- AlRu2Ge in P4/mmm, #123: r2SCAN plasma frequency 6.43 eV, rms Fermi velocity 6.73 ×10⁵ m/s, resistivity times mean free path 9.74 ×10⁻¹⁶ Ω m², lowest plasma frequency 6.07 eV, highest plasma frequency 6.61 eV, resistivity times mean free path along best axis 9.36 ×10⁻¹⁶ Ω m²
- Rh6RuFe in P4/mmm, #123: r2SCAN field gradient Vzz (Fe) -0.47 ×10²¹ V/m², field gradient's asymmetry (Fe) 0.00, field gradient Vzz (Ru) 2.83 ×10²¹ V/m², field gradient's asymmetry (Ru) 0.00, quadrupole coupling size (Ru) 31.4 MHz, highest NQR line (Ru) 9.43 MHz
- TlPuGeS4 in P-1: r2SCAN+rVV10 field gradient Vzz (Tl) 5.11 ×10²¹ V/m², field gradient's asymmetry (Tl) 0.80, field gradient Vzz (Ge) -3.36 ×10²¹ V/m², field gradient's asymmetry (Ge) 0.60, quadrupole coupling size (Ge) 15.9 MHz, highest NQR line (Ge) 2.58 MHz
- LN-type zinc metatitanate: r2SCAN bulk modulus 195 GPa
- VTiCrTe4 in Cm, #8: r2SCAN electrons per atom (filled shells, Te 5s) 1.8, band centre from the Fermi level (filled shells, Te 5s) -11.59 eV, electrons per atom (filled shells, Te 5p) 4.5, band centre from the Fermi level (filled shells, Te 5p) -3.24 eV
- MgSc3 in P4/mmm, #123: r2SCAN permittivity at 633 nm (ε1) -4.2, permittivity at 633 nm (ε2) 15
- Ca4SbAsBr2 in P2/m, #10: r2SCAN+rVV10 shifted to the HSE06 gap theoretical onset above band gap 0.21 eV, onset of direct absorption at 10 per μm 2.51 eV, direct absorption at 589 nm 1.9 per μm, efficiency of an ideal solar cell 0.5 μm thick by direct absorption 23.7 %
- AuPtRh2Sc4 in R-3m, #166: r2SCAN formation energy -1.04 eV/atom
- VMnLiF6 in P321, #150: r2SCAN+U mean spins with what they induce (Mn) 5 μB, mean spins with what they induce (V) 2 μB
- K3NpP2O8 in P21/m, #11: r2SCAN+U energy above hull 0.0 meV/atom, density 4.47 g/cm³
- Pt3Co2 in I4/mmm, #139: r2SCAN volume 13.8 Å³/atom
- YCaSi4 in Immm, #71: r2SCAN formation energy -0.45 eV/atom
- SnCrLi2F6 in P1, #1: HSE06 theoretical least direct gap 4.02 eV, theoretical band gap with spin-orbit coupling 4.00 eV
- RhMoO4 in I41md: r2SCAN+U net magnetic moment 0.00 μB/atom
- RuLa2C4 in Ibam, #72: r2SCAN elastic constant (C44) 26.3 GPa, elastic constant (C55) 43.9 GPa, elastic constant (C66) 38.6 GPa
- NpZnSr2S5 in Cmc21, #36: HSE06 theoretical band gap 2.35 eV
- CrBa2S4 in Pnma, #62: r2SCAN+rVV10 hole mass (along b) 0.94 m_e, hole mass (along c) 1.4 m_e, hole mass (along a) 2.4 m_e
- Zn2CuMgBa2 in Ibam, #72: r2SCAN site moments (Ba) 0.05 μB
- Cr4MnAgS8 in F-43m, #216: HSE06 theoretical gap of one spin 2.73 eV
- ZnIrRuGe in F-43m, #216: r2SCAN states at Fermi level with spin-orbit coupling 0.27 per eV per atom
- MgNiAu2 in P4/mmm: r2SCAN colour CIELAB (L*) 82, colour CIELAB (a*) -2, colour CIELAB (b*) 1, colour CIELAB (C*) 2
- MoCrLaCaO6 in Pc, #7: HSE06 sizes of the largest moments within atomic spheres (Cr) 2.37 μB, sizes of the largest moments within atomic spheres (Mo) 1.02 μB
- Ba2Te3O10 in C2/m, #12: r2SCAN distance to the next valence band 1.18 eV
- Rh5Ir in Amm2: r2SCAN plasma frequency 7.13 eV, rms Fermi velocity 4.27 ×10⁵ m/s, resistivity times mean free path 4.44 ×10⁻¹⁶ Ω m², lowest plasma frequency 6.33 eV, highest plasma frequency 7.91 eV, resistivity times mean free path along best axis 3.42 ×10⁻¹⁶ Ω m²